Simulation summary

Q: What does PET-MAD-S 1.6 (machine-learned potential) give for Ag3Zn in Pm-3m?
A: The E_f is -0.01 eV per atom.

Task: estimate the r2SCAN meta-GGA result for the (001) surface plane of B1 PbS (18.0 Å film).
Answer: valence band maximum below the vacuum level 4.65 eV
As measured, PbS (Fm-3m) has an ionisation energy of 5 eV (photoemission threshold).